Calculated properties

gas-phase reaction Ge(nPr)4 → GeH(nPr)3 + propene by ωB97M(2)//PBE0-D3(BJ) (remark: not checked against measurements) -> ΔH^‡(298 K), single step 362.4 kJ mol⁻¹
the gas-phase reaction AlH2F → AlF + H2 by transition-state theory on CCSD(T)//ωB97M-V with Lindemann falloff (remark: the same calculation in ωB97M-V missed its lab check on main-group rates) -> log10 of the rate constant in s⁻¹ at 300 °C in 100 Pa of N$_2$ -19.0
dehydrated amorphous SiO$_2$ with strained, exposed Si sites and 1.4 free OH/nm², O atom (bonded to C and Hf, and to Si of the surface) of intact adsorbed Hf(MeCp)2Me(OMe), coverage 0.69 per nm² by HSE06 ΔSCF on r2SCAN+rVV10 geometries (remark: its lab check passed, but had no case like this; one small patch, and a learned potential made the glass; the surface is metastable, as it has a lower form) -> O 1s core-electron binding energy (CEBE) from the adsorbate-free substrate's vacuum level on a scale anchored to one measured line 538.34 eV, XPS chemical shift of O 1s from the substrate component 0.19 eV
stack of α-In2Se3-type Ga2Se3 (fourfold side down), α-In2Se3-type Ga2Se3 (fourfold side down) and α-In2Se3-type Ga2Se3 (fourfold side up) (bottom to top) in AbBcA BaAcB AcBbA stacking, sites lettered from the bottom, anions in capitals by r2SCAN+rVV10 (remark: not checked against measurements) -> valence-band maximum (VBM) aligned to the vacuum above the slab (at a fraction 0.32 of the Γ→M line) -5.064 eV, share of the VBM partial charge density in layer 1 from the bottom 0.00 %, share of the VBM partial charge density in layer 2 from the bottom 50 %, share of the VBM partial charge density in layer 3 from the bottom 50 %, CBM energy at the M point referenced to the top-surface vacuum level -4.786 eV, share of the CBM partial charge density in layer 1 from the bottom 96 %
interstitial O in amorphous Ga-Zn oxide (Ga:Zn = 1:1), at a site where it rests at charge 0 as a peroxide ion, with O bonded to Ga at 1.98 Å, Zn at 2.15 Å, and O bonded to Ga at 1.92 Å, Zn at 1.98 Å, Zn at 2.15 Å by DFT (r2SCAN) (remark: a learned potential made the glass; not checked against measurements, and a related check on crystals missed; the RPA puts such levels lower in energy; one site in one model) -> transition level ε(-2/0) measured down from the CBM 1.07 eV
gaseous CFClBrI, name: bromochlorofluoroiodomethane by ωB97X-D3(BJ) -> C–F distance 1.345 angstrom, C–Cl distance 1.753 angstrom, C–Br distance 1.925 angstrom, C–I distance 2.129 angstrom, angle subtended at C by Br and Cl 110 degrees, angle subtended at C by Br and F 108 degrees
amorphous Al$_2$O$_3$ surface bearing 7.2 OH groups per nm², reaction [C5H9O2]* + MoO2Cl2 → Cl* + [C5H9O2]MoO2Cl at a full inhibitor layer of pivalic acid (bound by tBuCOOH + OH* → C5H9O2* + H2O; 3.6 per nm²), less one molecule per cell,, 1.11 nm² cell by optB88-vdW//r2SCAN+rVV10 (remark: not checked against measurements; from a constrained structure, not a true saddle; one patch of a glass that a learned potential made; the products lie above the transition state; the slab has a lower form) -> transition-state energy referenced to the reactants at infinite separation 0.77 eV
wurtzite GaN with Mg on 16.7% of the cation sites and Zr on 16.7% of the cation sites, stress-free, one quasi-random Ga32Mg8Zr8N48 cell by r2SCAN+rVV10 -> cell volume normalized per cation site 24.36 Å³, axial ratio 1.585, mean u parameter 0.3843